| crystal | space group | theory | remark | result | expt. |
|---|---|---|---|---|---|
| ScZr₂N₂ | Immm, orthorhombic | r²SCAN | - | density 5.848 g/cm³; mean distance to the nearest neighbour 2.247 Å; lattice constant a 3.272 Å; lattice constant b 4.529 Å; lattice constant c 9.790 Å; mean distance from the Zr site to its 4 nearest neighbours 2.254 Å | - |
| PtLi3 | Pmmm | r²SCAN | - | density 6.176 g/cm³; mean distance to the nearest neighbour 2.468 Å; lattice constant a 2.758 Å; lattice constant b 3.966 Å; lattice constant c 5.307 Å; mean distance from the Li site to its 12 nearest neighbours 2.762 Å | - |
| V₂FeW | P4/mmm, tetragonal | r²SCAN | - | density 10.86 g/cm³; mean distance to the nearest neighbour 2.570 Å; mean distance from W to its 8 nearest neighbours 2.570 Å; mean distance from Fe to its 8 nearest neighbours 2.570 Å | - |
| PtTiGa | P6₃/mmc, hexagonal | r²SCAN | - | density 11.29 g/cm³; mean distance to the nearest neighbour 2.607 Å; lattice constant a 4.465 Å; lattice constant c 5.330 Å; mean distance from the Ti site to its 3 nearest neighbours 2.578 Å | - |
| ordered Sn₀.₂₅Si₀.₇₅ | P2/m, monoclinic | r²SCAN | - | density 3.588 g/cm³; mean distance to the nearest neighbour 2.413 Å; lattice constant a 7.009 Å; lattice constant b 4.046 Å; lattice constant c 7.039 Å; β of the conventional cell 109.7 ° | - |
| iodine monofluoride | P2₁/c, monoclinic | rVV10 | - | density 4.822 g/cm³; mean distance to the nearest neighbour 2.196 Å; lattice constant a 9.244 Å; lattice constant b 4.654 Å; lattice constant c 10.44 Å; β of the conventional cell 116.5 ° | - |
| SrCaHf3O8 | Cm | r²SCAN | - | density 6.920 g/cm³; mean distance to the nearest neighbour 2.112 Å; lattice constant a 11.55 Å; lattice constant b 6.490 Å; lattice constant c 5.418 Å; β of the conventional cell 110.8 ° | - |
| LiTaOsGe | F4̄3m, cubic | r²SCAN | - | density 13.09 g/cm³; mean distance to the nearest neighbour 2.648 Å; lattice constant a 6.115 Å; mean distance from the Ge site to its 8 nearest neighbours 2.648 Å | - |
| ScSeF | C2/m, monoclinic | r2SCAN+D3(BJ) | - | density 4.468 g/cm³; mean distance to the nearest neighbour 2.326 Å; lattice constant a 9.445 Å; lattice constant b 3.723 Å; lattice constant c 6.334 Å; β of the conventional cell 107.4 ° | - |
| FeCo₃Ga₄ | P4/mmm, tetragonal | r²SCAN | doubtful | density 8.862 g/cm³; mean distance to the nearest neighbour 2.480 Å; lattice constant a 2.835 Å; lattice constant c 11.92 Å; mean distance from the Fe site to its 14 nearest neighbours 2.745 Å | - |
| Rb₂ZnSiTe₄ | I4̄2m, tetragonal | HSE06 | - | density 4.625 g/cm³; mean distance to the nearest neighbour 2.803 Å; lattice constant a 8.888 Å; lattice constant c 7.043 Å; mean distance from the Si site to its 4 nearest neighbours 2.533 Å | - |
| PbSWO₆ | P3, trigonal | PBEsol | - | density 6.569 g/cm³; mean distance to the nearest neighbour 1.740 Å; lattice constant a 5.367 Å; lattice constant c 5.261 Å; mean distance from the Pb site to its 9 nearest neighbours 2.758 Å | - |
| lanthanum sulfide bromide | P4/nmm, tetragonal | rVV10 | - | density 4.663 g/cm³; mean distance to the nearest neighbour 3.020 Å; lattice constant a 5.003 Å; lattice constant c 7.139 Å; mean distance from the La site to its 6 nearest neighbours 3.020 Å | LaSBr (CeSI type, orthorhombic, Pbca): density 4.72 g/cm³ (X-ray density) |
| ordered Sn₀.₅Si₀.₅S₀.₅Se₁.₅ | P3m1, trigonal | r2SCAN+D3(BJ) | - | density 4.990 g/cm³; mean distance to the nearest neighbour 2.547 Å; lattice constant a 3.607 Å; lattice constant c 12.28 Å; mean distance from the Si site to its 6 nearest neighbours 2.506 Å | - |
| sodium tetraiodoindate | I4̄, tetragonal | HSE06 | - | density 3.360 g/cm³; mean distance to the nearest neighbour 2.800 Å; lattice constant a 7.414 Å; lattice constant c 11.61 Å; mean distance from the Na site to its 4 nearest neighbours 3.126 Å | - |
| CGe₇ | P3m1, trigonal | r²SCAN | - | density 5.368 g/cm³; mean distance to the nearest neighbour 2.277 Å; lattice constant a 3.837 Å; lattice constant c 12.62 Å; mean distance from the C site to its 4 nearest neighbours 2.213 Å | - |
| Ti₃LiAl₂ | Cmmm, orthorhombic | r²SCAN | - | density 3.518 g/cm³; mean distance to the nearest neighbour 2.819 Å; lattice constant a 4.020 Å; lattice constant b 12.12 Å; lattice constant c 3.962 Å; mean distance from the Li site to its 12 nearest neighbours 2.837 Å | - |
| In7AlSb8 | R3m | r²SCAN | - | density 5.435 g/cm³; mean distance to the nearest neighbour 2.804 Å; lattice constant a 4.604 Å; lattice constant c 90.12 Å; mean distance from the Sb site to its 4 nearest neighbours 2.819 Å | - |
| Cs₂NaSbSe₄ | I4̄2m, tetragonal | r²SCAN | - | density 4.199 g/cm³; mean distance to the nearest neighbour 2.843 Å; lattice constant a 8.729 Å; lattice constant c 7.541 Å; mean distance from the Sb site to its 4 nearest neighbours 2.503 Å | - |
| ordered Ba₀.₂₅Sr₀.₇₅CuSb | C2/m, monoclinic | r²SCAN | - | density 5.870 g/cm³; mean distance to the nearest neighbour 2.886 Å; lattice constant a 19.77 Å; lattice constant b 4.532 Å; lattice constant c 7.849 Å; β of the conventional cell 113.4 ° | - |
| As₄SeS₃Br₄ | Cm, monoclinic | HSE06+D3 | - | density 3.976 g/cm³; mean distance to the nearest neighbour 2.396 Å; lattice constant a 12.48 Å; lattice constant b 7.616 Å; lattice constant c 9.330 Å; β of the conventional cell 131.6 ° | - |
| EuAg₃Ga | I4mm, tetragonal | PBEsol | - | density 8.779 g/cm³; mean distance to the nearest neighbour 2.702 Å; lattice constant a 4.157 Å; lattice constant c 11.94 Å; mean distance from the Eu site to its 18 nearest neighbours 3.502 Å | - |
| Be2Cd2SeTe3 | Fmm2 | r²SCAN | - | density 5.435 g/cm³; mean distance to the nearest neighbour 2.466 Å; lattice constant a 8.309 Å; lattice constant b 8.383 Å; lattice constant c 12.36 Å; mean distance from the Be site to its 4 nearest neighbours 2.453 Å | - |
| Zn2GeSeS3 | Cm | HSE06 | - | density 3.992 g/cm³; mean distance to the nearest neighbour 2.279 Å; lattice constant a 7.830 Å; lattice constant b 7.941 Å; lattice constant c 6.350 Å; β of the conventional cell 127.1 ° | - |
| TaVPt2Al2 | P-4m2 | HSE06 | - | density 10.75 g/cm³; mean distance to the nearest neighbour 2.561 Å; mean distance from Ta to its 4 nearest neighbours 2.593 Å; mean distance from V to its 4 nearest neighbours 2.546 Å | - |
| MoCuPt | I4mm, tetragonal | r²SCAN | - | density 13.98 g/cm³; mean distance to the nearest neighbour 2.668 Å; lattice constant a 2.736 Å; lattice constant c 11.25 Å; mean distance from the Cu site to its 12 nearest neighbours 2.691 Å | - |
| FeCo₃Ni₂Zn₂N₂ | Fmmm, orthorhombic | r²SCAN | - | density 8.021 g/cm³; mean distance to the nearest neighbour 2.026 Å; lattice constant a 7.468 Å; lattice constant b 7.504 Å; lattice constant c 7.519 Å; mean distance from Fe to its 2 nearest neighbours 1.901 Å | - |
| Ti₂Ta₃ | R3̄m, rhombohedral | r²SCAN | - | density 12.03 g/cm³; mean distance to the nearest neighbour 2.812 Å; lattice constant a 4.621 Å; lattice constant c 14.30 Å; mean distance from the Ta site to its 8 nearest neighbours 2.841 Å | - |
| Zr₃O₄ | I4/mmm, tetragonal | r²SCAN | - | density 6.471 g/cm³; mean distance to the nearest neighbour 2.207 Å; lattice constant a 4.441 Å; lattice constant c 8.788 Å; mean distance from the Zr site to its 6 nearest neighbours 2.222 Å | - |
| TiVGe | I4/mmm | r²SCAN | - | density 6.338 g/cm³; mean distance to the nearest neighbour 2.581 Å; lattice constant a 3.592 Å; lattice constant c 13.93 Å; shortest distance from V to another atom 2.540 Å | - |
| CdSn₃TeSSe₂ | Amm2, orthorhombic | r²SCAN | - | density 5.821 g/cm³; mean distance to the nearest neighbour 2.754 Å; lattice constant a 5.894 Å; lattice constant b 8.472 Å; lattice constant c 8.982 Å; mean distance from the Sn site to its 4 nearest neighbours 2.902 Å | - |
| Al3N2As | I-4m2 | PBEsol | - | density 3.718 g/cm³; mean distance to the nearest neighbour 2.019 Å; lattice constant a 3.412 Å; lattice constant c 14.11 Å; mean distance from the Al site to its first shell of neighbours 1.954 Å | - |